* iridium dioxide (IrO₂) in P4₂/mnm, No. 136, one He atom captured by the Ir monovacancy, He next to 6 O: r2SCAN shortest helium-oxygen distance 2.07 Å, He offset from the closest perfect-lattice Ir position (a vacancy) 0.00 Å